First-principles data

* Ru(0001)-(2×2) with 0.25 ML of O in hcp sites, surface Ru atom (bonded to 9 Ru, and to O of the adsorbate; 1.2 Å below the adsorbate-free surface's top heavy atom) beside intact adsorbed MeOH, surface concentration Γ = 0.99 nm⁻²: PBEsol ΔSCF on r2SCAN+rVV10 geometries Ru 3d5/2 BE (vs. EF, one-point calibration to experiment) 279.75 eV, Ru 3d5/2 core-level shift with respect to the substrate line -0.24 eV